DFT results

* MoSe2/WSe2/WSe2 trilayer with AbA BaB AcA stacking (bottom to top), site order bottom to top, uppercase = anion, coherently strained layers: optB86b-vdW (remark: not checked against measurements) distance between neighboring atomic planes at the interface of layers 1 and 2 from the bottom 3.179 Å, distance between neighboring atomic planes at the interface of layers 2 and 3 from the bottom 3.199 Å
* 5-layer stack of WSe2 in AbA CaC AcA CaC AcA stacking, stacking listed bottom to top, anions in uppercase: optB86b-vdW (remark: not checked against measurements) distance between neighboring atomic planes at the interface of layers 1 and 2 from the bottom 3.200 Å, distance between neighboring atomic planes at the interface of layers 2 and 3 from the bottom 3.190 Å, distance between neighboring atomic planes at the interface of layers 3 and 4 from the bottom 3.190 Å, distance between neighboring atomic planes at the interface of layers 4 and 5 from the bottom 3.189 Å
* 5-layer stack of BN in Ab Ca Bc Ab Ba stacking, stacking listed bottom to top, anions in uppercase: optB86b-vdW (remark: not checked against measurements) distance between neighboring atomic planes at the interface of layers 1 and 2 from the bottom 3.258 Å, distance between neighboring atomic planes at the interface of layers 2 and 3 from the bottom 3.250 Å, distance between neighboring atomic planes at the interface of layers 3 and 4 from the bottom 3.247 Å, distance between neighboring atomic planes at the interface of layers 4 and 5 from the bottom 3.271 Å
* few-layer MoS2 (4 layers) with AbA CaC AcA CaC stacking order, stacking listed bottom to top, anions in uppercase: LDA (remark: not checked against measurements) distance between neighboring atomic planes at the interface of layers 1 and 2 from the bottom 2.895 Å, distance between neighboring atomic planes at the interface of layers 2 and 3 from the bottom 2.929 Å, distance between neighboring atomic planes at the interface of layers 3 and 4 from the bottom 2.925 Å
* vertical stack of 4 WS2 monolayers in the order AbA/CaC/AcA/CbC, stacking listed bottom to top, anions in uppercase: r²SCAN+rVV10 distance between neighboring atomic planes at the interface of layers 1 and 2 from the bottom 3.130 Å, distance between neighboring atomic planes at the interface of layers 2 and 3 from the bottom 3.129 Å, distance between neighboring atomic planes at the interface of layers 3 and 4 from the bottom 3.130 Å